First-principles data

hexagonal ErNiIn in No. 189, (10-11) facet, no spin
functional: r²SCAN
surface energy γ: 1.4 J/m2

orthorhombic AcSnGe in No. 63, (131) facet
functional: LDA
surface energy γ: 0.7 J/m2

triclinic Mg3Zn8SnTe12 in No. 1, (13-3) facet
functional: r²SCAN
surface energy γ: 0.3 J/m2

orthorhombic Zn2Ge3O8 in No. 36, (021) facet
functional: r²SCAN
remark: may be polar
surface energy γ: 1.2 J/m2

orthorhombic LaAl2N3 in No. 36, (110) facet
functional: r²SCAN
surface energy γ: 1.4 J/m2

antiperovskite Fe3PtN, (310) facet
functional: r²SCAN
surface energy γ: 1.9 J/m2

Li3Zn4NbS8 in P2, (110) surface
functional: r²SCAN
remark: may be polar
surface energy γ: 0.8 J/m2

rhombohedral Zr3N2 in No. 167, (10-14) facet
functional: r²SCAN
surface energy γ: 2.2 J/m2

orthorhombic BiAsSe in No. 62, (101) facet
functional: r²SCAN+rVV10
surface energy γ: 0.4 J/m2

cubic Sr3Al2Si3O12 in No. 230, (100) facet
functional: r²SCAN
remark: may be polar
surface energy γ: 1.4 J/m2

orthorhombic SrSmCuS3 in No. 62, (012) facet
functional: r²SCAN
surface energy γ: 0.7 J/m2

orthorhombic silver(I) selenate in No. 70, (111) facet
functional: r²SCAN
surface energy γ: 0.3 J/m2

rhombohedral NaTh2Ga2Ge2N2 in No. 166, (0001) facet
functional: r²SCAN+rVV10
surface energy γ: 0.6 J/m2

cubic LaIn3 in No. 221, (211) facet
functional: r²SCAN
surface energy γ: 0.7 J/m2

trigonal cupric telluride in No. 164, (0001) facet
functional: r²SCAN+D4
surface energy γ: 0.2 J/m2

cubic Au4HgSb12 in No. 204, (321) facet
functional: r²SCAN
surface energy γ: 0.4 J/m2

monoclinic Ca7Mg2N6 in No. 12, (20-1) facet
functional: r²SCAN+U
surface energy γ: 0.7 J/m2

hexagonal Mn3Co2As5 in No. 194, (10-15) facet
functional: r²SCAN
surface energy γ: 1.1 J/m2

Heusler MgNi2In in No. 225, (110) facet, no spin
functional: r²SCAN
surface energy γ: 1.2 J/m2

monoclinic Ca2ZnAlO3(PO4) in No. 4, (111) facet
functional: r²SCAN
surface energy γ: 1.0 J/m2

cubic NbPtAl in No. 216, (110) facet
functional: r²SCAN
surface energy γ: 2.4 J/m2

tetragonal CaCdO2 in No. 141, (001) facet
functional: r²SCAN
surface energy γ: 0.8 J/m2

cubic Cs3Ga7Si6Sb4 in No. 216, (100) facet
functional: r²SCAN+rVV10
remark: perhaps lowered by a distortion
surface energy γ: 0.7 J/m2

rhombohedral Ca21HgSn6Te28 in No. 148, (0001) facet
functional: r²SCAN
surface energy γ: 0.3 J/m2

cubic LaY7N8 in No. 225, (311) facet
functional: r²SCAN
surface energy γ: 1.8 J/m2

BeZnGe2As4 in I-4, (101) surface
functional: r²SCAN
remark: may be polar
surface energy γ: 1.0 J/m2

BaMg2N2 in P-3m1, (10-10) surface
functional: r²SCAN+rVV10
surface energy γ: 1.0 J/m2

cubic HfTaTc2 in No. 225, (331) facet
functional: r²SCAN
surface energy γ: 3.0 J/m2

orthorhombic TiPt2Cd in No. 51, (001) facet
functional: r²SCAN
surface energy γ: 0.9 J/m2

tetragonal ThPtSi in No. 109, (112) facet
functional: r²SCAN
surface energy γ: 1.3 J/m2

LaB2C2 in P4/mbm, (102) surface
functional: r²SCAN+rVV10
surface energy γ: 1.9 J/m2

monoclinic LaC7 in No. 12, (001) facet
functional: r²SCAN+D4
surface energy γ: 0.2 J/m2